At the r2SCAN+rVV10 level, PbS(100) covered by PbTe(100) shows an ideal work of separation of 0.438 J/m², a shortest distance across the interface of 3.32 Å and an interface dipole potential step ΔV of 0.176 eV. At the r2SCAN+rVV10 level, TiS2(0001) covered by NdCd(111) (remark: this method failed a lab check: work of separation) shows an ideal work of separation of 2.16 J/m². At the r2SCAN+rVV10 level, Y2MoO6(100) covered by BaSb2O6(10-12) shows an ideal work of separation of 1.51 J/m², a shortest distance across the interface of 1.98 Å and an interface dipole potential step ΔV of 0.636 eV. According to r2SCAN+rVV10, Mo2C(010) covered by Nb5Ge3(110) has an ideal work of separation of 4.90 J/m², a shortest distance across the interface of 2.11 Å and a work function difference (Nb5Ge3 minus Mo2C) of -0.530 eV. At the r2SCAN+rVV10 level, Fd-3m LuIr2(100) on Im-3m Ta(100) shows an ideal work of separation of 5.54 J/m², a shortest distance across the interface of 2.56 Å and a work function difference (LuIr2 minus Ta) of 0.997 eV. At the r2SCAN+rVV10 level, P63/m Ti3Se4(10-10) on P-4m2 Ga2AsP(100) [zincblende (110)] (remark: this method failed a lab check: work of separation) shows an ideal work of separation of 1.12 J/m². According to r2SCAN+rVV10, Pa-3 RuS2(100) on F-43m InP(100) has an ideal work of separation of 1.44 J/m², a shortest distance across the interface of 2.48 Å and an interface dipole potential step ΔV of 0.395 eV. At the r2SCAN+rVV10 level, Cu2CdSiTe4(103) covered by WB2(0001) (remark: this method failed a lab check: work of separation) shows an ideal work of separation of 2.91 J/m². At the r2SCAN+rVV10 level, As2SO6(001) covered by Au(110) (remark: this method failed a lab check: work of separation) shows an ideal work of separation of 0.418 J/m². According to r2SCAN+rVV10, Sc4C3(110) covered by SrGd2O4(001) has an ideal work of separation of 1.63 J/m², a shortest distance across the interface of 2.00 Å and an interface dipole potential step ΔV of -1.26 eV. According to r2SCAN+rVV10, Pm-3m RuAl(110) on P63/mmc SrAgP(10-10) (remark: this method failed a lab check: work of separation) has an ideal work of separation of 2.01 J/m². At the r2SCAN+rVV10 level, Fd-3m ZrMo2(110) on Fm-3m Au(111) shows an ideal work of separation of 3.96 J/m², a shortest distance across the interface of 2.71 Å and a work function difference (ZrMo2 minus Au) of -1.29 eV. At the r2SCAN+rVV10 level, Mo(110) covered by LaMg3(110) shows an ideal work of separation of 2.94 J/m², a shortest distance across the interface of 2.76 Å and a work function difference (LaMg3 minus Mo) of -0.997 eV. At the r2SCAN+rVV10 level, AgCu2PS4(010) covered by LuS(100) (remark: this method failed a lab check: work of separation) shows an ideal work of separation of 1.73 J/m². According to r2SCAN+rVV10, BaO(100) covered by c-BN(100) has an ideal work of separation of 1.68 J/m², a shortest distance across the interface of 1.40 Å and an interface dipole potential step ΔV of 2.87 eV. According to r2SCAN+rVV10, YbHg(110) covered by WB(001) has an ideal work of separation of 2.59 J/m², a shortest distance across the interface of 2.33 Å and a work function difference (WB minus YbHg) of 1.23 eV. At the r2SCAN+rVV10 level, WSi2(101) covered by ScNi2(111) shows an ideal work of separation of 4.21 J/m², a shortest distance across the interface of 2.11 Å and a work function difference (ScNi2 minus WSi2) of -0.403 eV. According to r2SCAN+rVV10, CaMg2N2(0001) covered by Xe(100) has an ideal work of separation of 0.157 J/m², a shortest distance across the interface of 3.50 Å and an interface dipole potential step ΔV of -0.469 eV. At the r2SCAN+rVV10 level, P63mc ZnO(0001)A on P-3m1 HfSe2(0001) shows an ideal work of separation of 1.14 J/m², a shortest distance across the interface of 1.83 Å and an interface dipole potential step ΔV of -0.554 eV. According to r2SCAN+rVV10, SrNb4O6(001) covered by Ti3AlC(100) has an ideal work of separation of 3.29 J/m², a shortest distance across the interface of 2.03 Å and a work function difference (Ti3AlC minus SrNb4O6) of 1.35 eV. According to r2SCAN+rVV10, Y3Ge4(001) covered by NdGa2(0001) has an ideal work of separation of 2.15 J/m², a shortest distance across the interface of 2.84 Å and a work function difference (NdGa2 minus Y3Ge4) of -1.05 eV. At the r2SCAN+rVV10 level, LaYO3(100) covered by Nb(110) (remark: this method failed a lab check: work of separation) shows an ideal work of separation of 1.90 J/m². At the r2SCAN+rVV10 level, trigonal La2O3(0001) covered by BaSnO3(100) shows an ideal work of separation of 1.29 J/m², a shortest distance across the interface of 1.99 Å and an interface dipole potential step ΔV of -0.266 eV. At the r2SCAN+rVV10 level, RbDyS2(0001) covered by ScSb(100) (remark: this method failed a lab check: work of separation) shows an ideal work of separation of 0.253 J/m².